DFT results

tetragonal Ti2RhSi2 [P4/mbm], neutral Rh monovacancy, 30-atom supercell, referenced to the pure elements / PBEsol / formation energy 3.67 eV